{"formula": "baddeleyite (zirconium dioxide)", "case": "C incorporated on the O sublattice paired with Si incorporated on the Zr sublattice, charge -2, on the O site with 4 Zr at 2.15 to 2.27 Å, atom: Zr with 6 O at 2.13 to 2.27 Å and 1 C at 2.25 Å, 2.3 Å from the defect", "xc": "r2SCAN meta-GGA", "ground-state Bader charge of Zr [e]": 2.51, "shift in the QTAIM atomic charge of Zr from its value in the defect-free crystal [e]": -0.15}